## 4H-SiC crystal grown at 1750 °C (anion share 0.8) with Al incorporated at 10^20.4 cm⁻³
VASP (PBEsol with hybrid band edges) results
log10 of the hole concentration in cm⁻³: 17.55
log₁₀ solid solubility (cm⁻³): 19.69
dopant chemical potential relative to saturation: 0.450 eV

## ZnTe, doped with 10^19.3 cm⁻³ P, grown at 1000 °C with anion share 0
Our DFT code (r2SCAN) results
log10 of the hole concentration in cm⁻³: 19.30
dopant chemical potential relative to saturation: -0.572 eV

## GaAs, doped with 10^18.8 cm⁻³ Be, grown at 400 °C with anion share 0.6
VASP (PBEsol with hybrid band edges) results
log10 of the hole concentration in cm⁻³: 18.80
dopant chemical potential relative to saturation: -0.0874 eV

## SnS, doped with 10^20 cm⁻³ Li, grown at 700 °C with anion share 1 and 10^−4 bar of hydrogen, annealed at 350 °C
HSE (33% exact exchange) defect energies in mass action results
remark: hydrogen from H2 or its compound with the anion, whichever gives it the lower chemical potential
log10 of the hole concentration in cm⁻³: 20.05
log10 of the compensating charge density in e/cm³: 16.6